cubic barium stannate (space group Pm3̄m); HSE06 hybrid DFT; calculated energy band gap: 2.60 eV; vs expt.: band gap = 2.99 eV (cubic perovskite, single crystal, 298 K, indirect, melt-grown, undoped, optical absorption)
ZrTa7C4 (space group P3m1); PET-MAD-S 1.6 (machine-learned potential); polycrystalline transverse sound velocity: 2.929 km s⁻¹; Debye temperature (elastic): 402.1 K